DFT results

Compound & Symmetry & experimental value & Method & Result \\
\hline
NdCuSb2 & P4/nmm & - & r2SCAN meta-GGA & ρ 7.77 g/cm3; energy relative to the most stable decomposition products -6 meV per atom; Fermi-level density of states 0.29 per eV per atom \\
TlHgF₂ & I4/mmm & - & r²SCAN+rVV10 & shear modulus 14 GPa; modulus of elasticity 35 GPa \\
HgSiN2 & Pna21 & - & r2SCAN meta-GGA & enthalpy of formation -0.34 eV per atom \\
HgAu₂S₂ & C2/c & - & HSE06 hybrid DFT & theoretical minimum vertical gap between the valence and conduction bands 1.43 eV \\
LiAlS2 & I-42d & - & HSE06 hybrid DFT & V/N 19.8 Å^3/atom \\
K₂NaGaAs₂ & Ibam & - & rev-vdW-DF2 & magnetic moment 0.00 μB/atom \\
SrEuSe₂ & I4₁/amd & - & r²SCAN+U, with Eu²⁺ and U = 5 eV & lowest empty 4f level in r2SCAN+U 9.9 eV; position of the highest occupied 4f level (r2SCAN+U) -0.4 eV \\
Li₂CrN₂ & Pna2₁ & - & r2SCAN meta-GGA & enthalpy of formation -0.69 eV per atom \\
LuCo₂InO₆ & Pmc2₁ & - & r2SCAN meta-GGA & ρ 8.46 g/cm3; energy relative to the most stable decomposition products 43 meV per atom; cohesive energy 5.37 eV per atom \\
CrTiSbO₆ & P4₂nm & - & PBEsol+DMFT at 600 K & magnetic-ion PDOS normalized to the total DOS at the poorer DMFT gap edge (0 when the gap is absent or determined by a wide band) 7 %; site-averaged persistent magnetic moment μ_Cr in DMFT 2.9 μ_B \\
LuMg₂TaN₄ & C2/c & - & r2SCAN meta-GGA & V/N 11.2 Å^3/atom \\
Na₃BeH₅ & I4/mcm & - & r2SCAN meta-GGA & theoretical bandgap 4.41 eV \\
Ti₂HO & P-3m1 & - & r2SCAN meta-GGA & enthalpy of formation -1.57 eV per atom \\
ordered Cs₁.₅Li₀.₅NiO₂ & I4/mmm & - & r2SCAN meta-GGA & V/N 26.5 Å^3/atom \\
V₂N & Pnma & V2N (P-31m): density = 5.99 g/cm³ & r2SCAN meta-GGA & ρ 6.21 g/cm3; energy relative to the most stable decomposition products 29 meV per atom; cohesive energy 5.78 eV per atom; Fermi-level density of states 0.63 per eV per atom \\
Ta₂NiC₂ & Immm & - & r2SCAN meta-GGA & enthalpy of formation -0.01 eV per atom \\
Co3H & Immm & - & r2SCAN meta-GGA & magnetic moment 1.28 μB/atom \\
Ta₂BAs & P6₃/mmc & - & r²SCAN+rVV10 & magnetic moment 0.00 μB/atom \\
CsMo₃Te₆ & P-1 & - & r2SCAN meta-GGA & magnetic moment 0.00 μB/atom \\
CeTa₂O₆ & Pmma & - & DFT (PBE) & maximum local moment m_max 1.04 μ_B; magnetic polarization J 0.00 T; Fermi-level spin polarization magnitude 0.0 %; E(lowest non-FM order) − E(FM) -5 meV per magnetic atom \\
Tl₄GeS₄ & Cc & - & r2SCAN meta-GGA & ion-clamped dielectric constant (r²SCAN) 7.70 \\
Hf₂GeO₆ & C2/c & - & r2SCAN meta-GGA & V/N 10.8 Å^3/atom \\
CaCu₂ & P6/mmm & - & r2SCAN meta-GGA & enthalpy of formation -0.07 eV per atom \\
perovskite NaMgH₃ & - & - & r2SCAN meta-GGA & ion-clamped dielectric constant (r²SCAN) 3.34 \\
Na₂LaIO₆ & P2₁ & - & DFT (PBE) & magnetic moment 0.00 μB/atom \\
LaAlSi & I4₁md & - & r2SCAN meta-GGA & incompressibility 82 GPa \\
Ag2VO4 & P-1 & - & r²SCAN+U & enthalpy of formation -1.29 eV per atom \\
CaEuBe₂O₄ & I-4 & - & r2SCAN meta-GGA & enthalpy of formation -2.84 eV per atom \\
CsFe₂(PO₄)₂ & I-4 & - & r2SCAN meta-GGA & magnetic moment 0.00 μB/atom \\
BaB2O3F2 & P63cm & - & HSE06 hybrid DFT & theoretical bandgap 8.79 eV \\
CdNiF₆ & R-3 & - & r²SCAN+rVV10 & magnetic moment 0.00 μB/atom \\
FeCrVO₇ & R3 & - & PBE+U & enthalpy of formation -1.94 eV per atom \\